Calculated properties

Within PW91, TiZrN2 (P-6m2) is found to have a calculated band gap of 0.00 eV.

Within GGA-PBEsol, PtVGeSi (Pm, No. 6) (+3% biaxial strain in the (001) plane) is found to have a lattice constant a of 5.885 Å, a lattice constant b of 3.358 Å, a lattice constant c of 6.216 Å, a density of 9.374 g/cm³, a mean distance to the nearest neighbour of 2.485 Å and a shortest distance from Pt to its first shell of neighbours of 2.400 Å.

Within r²SCAN, SrMn2BiO6 (I4mm) is found to have a net magnetic moment of 0.70 μB/atom.

AlB3N4 (Pm) (+1% uniaxial strain along [100]) was studied in GW (G0W0 from PBEsol), where its calculated smallest direct gap equals 4.841 eV.

Within rev-vdW-DF2, ordered Hf0.5Ti0.5MoSi2 (Pmm2, No. 25) is found to have a volume of 15.7 Å³/atom.

Within r²SCAN, antiperovskite Co3SnC (+2.4% biaxial strain in the (001) plane) is found to have a density of states within about 0.2 eV of the Fermi level of 0.398 states/eV per atom, a spin polarisation near the Fermi level of -38.18 % and a largest spin moment on one atom of 1.076 μB.

Within PET-OMat-S (machine-learned potential), Co3NiGeSi3 (R3) (remark: without LO-TO splitting) is found to have a highest zone-center phonon frequency of 405 cm-1.

Within r²SCAN, Ta3Nb5N8 (P3m1) is found to have a volume of 10.8 Å³/atom.

Within PET-OMAD-S+D3(BJ) (machine-learned potential), Cu2MgSnSe4 (I-42m) is found to have a volume of 22.8 Å³/atom.

ordered CuGa0.5Al0.5Te2 (I-4, No. 82) (+1.2% uniaxial strain along [100]) was studied in GGA-PBE, where its lattice constant c equals 12.09 Å, its density equals 5.381 g/cm³, its mean distance to the nearest neighbour equals 2.621 Å, its shortest distance from Cu to its first shell of neighbours equals 2.602 Å, its longest distance from Cu to its first shell of neighbours equals 2.604 Å and its mean transverse strain equals -0.418 %.

Within GGA-PBEsol, silica (Fddd, No. 70) is found to have a hole mass (harmonic mean over directions) of 2.362 m_e.

Within PBE0, zinc-blende InP (F-43m) is found to have a calculated smallest direct gap of 2.007 eV. As measured, it has a band gap of 1.34 eV (zincblende, 298 K, direct).

NiCoSi (F-43m, No. 216) was studied in GGA-PBE (remark: doubtful), where its density of states within about 0.2 eV of the Fermi level equals 0.976 states/eV per atom.

ordered Sn0.25Ge0.75Se (Pm, No. 6) was studied in GW (G0W0 from PBE), where its calculated smallest direct gap equals 1.126 eV.

Within PET-OMat-S (machine-learned potential), CoCdSb2S2 (Pm) (-2% biaxial strain in the (001) plane) is found to have a volume of 20.7 Å³/atom.

ordered Hf0.5Zr0.5O2 (Pmmn, No. 59) (+2.25% shear strain between [100] and [001]) was studied in vdW-DF2 (remark: doubtful), where its hole mass (harmonic mean over directions) equals 1.727 m_e.